DFT results

With PBEsol on r2SCAN+rVV10 geometries, we obtain for rock-salt SrO with 2 Be for Sr in 16 formula units (one quasi-random cell, stress-free, space group P-1, pseudocubic axes a ≤ b ≤ c) (remark: not checked against measurements) an avg. Be Born effective charge (BEC, aa component) of 1.67 e, a mean Born charge of beryllium in the b direction of 1.56 e, a mean Born effective charge Z*$_{cc}$ of Be of 1.51 e, an avg. Sr Born effective charge (BEC, aa component) of 2.40 e, a mean Born charge of strontium in the b direction of 2.41 e and a mean Born effective charge Z*$_{cc}$ of Sr of 2.42 e.